First-principles data

surface reaction Al(C2H5)Cl_ads → AlCl_ads + C2H5_ads at the Al/Ir-terminated (110) surface of IrAl | r2SCAN+rVV10//rev-vdW-DF2 (remark: the same calculation in rev-vdW-DF2 missed its lab check) | forward activation barrier from the adsorbed reactant 0.56 eV
perovskite cell of 8 SrTiO3 units with 4 of its strontium atoms replaced by barium, one quasi-random cell, (001) film at -1% biaxial strain, space group P42mc | GGA-PBEsol (remark: not checked against measurements; for one orientation of the dopants) | deformation energy vs. the unstressed lattice 4.4 meV per formula unit | average in-plane stress (tensile positive) -1.6 GPa
isolated slab with 6 metal-atom layers built from bulk ferroelectric Pca21 HfO2 in the (100) orientation, polar c axis, coverage of 3 H2O per 25 Å² on each face | r2SCAN+rVV10 (remark: not checked against measurements; some molecules are loosely bound and turn easily; sensitive to the arrangement of H) | mean Bader charge of H2O bound to no cations (at the face with the lower vacuum level) -0.02 e
nickel monoaluminide (No. 221), sheared along [001] on the (110) plane with hydrostatic pressure held at 8 GPa, remaining stresses relaxed, stress and strain referenced to the hydrostatically compressed crystal | r²SCAN (remark: past the first instability in r2SCAN) | strain along the plane normal under 21% shear 6.1 % | strain along the plane normal under 24.5% shear 7.7 % | strain along the plane normal under 28% shear 9.3 % | strain along the plane normal under 31.5% shear 10.8 %